Computed values

| formula | symmetry | functional | remark | magnetic moment [μB per atom] |
|---|---|---|---|---|
| cubic TbAg4Cd | F-43m, cubic | r2SCAN meta-GGA | 4f moments left out | 0.00 |
| La$_2$PdCu$_5$ | Cmcm | r2SCAN meta-GGA | - | 0.00 |
| Pb$_7$BeSn$_8$Te$_{16}$ | Cm | HSEsol | - | 0.00 |
| Ag2ZnSnS4 | I-4 | HSE06 hybrid DFT | - | 0.00 |
| Li7TaO6 | R3 | r2SCAN meta-GGA | - | 0.00 |
| Fe$_5$Al$_2$Ge | I4/mmm | r2SCAN meta-GGA | - | 0.00 |
| Mn$_2$Fe$_3$ | C2/c | r2SCAN meta-GGA | - | 3.17 |
| NdRhCl | R$\bar{3}$m | vdW-DF3-opt2 | 4f moments left out | 0.00 |
| MnP-type NiSi | Pnma | r2SCAN meta-GGA | - | 0.00 |
| CdZnGe$_2$Sb$_4$ | I$\bar{4}$ | r²SCAN+rVV10 | - | 0.00 |
| LuSc(BO$_3$)$_2$ | R$\bar{3}$ | HSE06 hybrid DFT | - | 0.00 |
| Ti3Ge | I-4 | r2SCAN meta-GGA | the magnetic order is undecided | 0.00 |
| ScHf$_3$N | Pmn2$_1$ | r2SCAN meta-GGA | - | 0.00 |
| ZnAl3 | Pm-3m | r2SCAN meta-GGA | - | 0.00 |
| TlBiO$_3$ | R$\bar{3}$ | r2SCAN meta-GGA | - | 0.00 |
| In$_{15}$WSe$_{16}$S$_8$ | Cm | r²SCAN+rVV10 | the magnetic order is undecided | 0.07 |
| Zr$_3$Ni$_3$N | Fd$\bar{3}$m | r2SCAN meta-GGA | - | 0.00 |
| Sc8VSi7O28 | Cm | r²SCAN0 | the magnetic order is undecided | 0.02 |
| Pd$_3$Cu | R$\bar{3}$m | r2SCAN meta-GGA | the magnetic order is undecided | 0.19 |
| HgGeSe | P21/m | r²SCAN+rVV10 | - | 0.00 |
| ScGaO$_3$ | C2/m | PBE0 | - | 0.00 |
| Sr12Ga14O33 | I-4 | r2SCAN meta-GGA | - | 0.00 |
| BaZn(CO3)2 | R3 | r2SCAN meta-GGA | - | 0.00 |
| bilayer Ruddlesden-Popper Sr$_3$Mo$_2$O$_7$ | - | DFT (PBEsol) | - | 0.00 |